Computed values

With HSE06 hybrid DFT, we obtain for YGaCO (space group P63mc) a calculated band gap of 2.51 eV.